Computed values

When gaseous VI (name: vanadium monoiodide) is calculated with binary-encounter-Bethe (BEB) theory on Hartree-Fock orbitals with an ωB97M-V threshold (remark: not checked against measurements; its ionization threshold is unsure; Hartree-Fock's electronic state may differ from DFT's), the total electron-impact ionization cross section Q$_{ion}$(50 eV) is 9.97 Å², the total electron-impact ionization cross section Q$_{ion}$(70 eV) is 9.67 Å², the total electron-impact ionization cross section Q$_{ion}$(100 eV) is 8.84 Å², the total electron-impact ionization cross section Q$_{ion}$(200 eV) is 6.55 Å², the total electron-impact ionization cross section Q$_{ion}$(500 eV) is 3.71 Å² and the total electron-impact ionization cross section Q$_{ion}$(1000 eV) is 2.23 Å².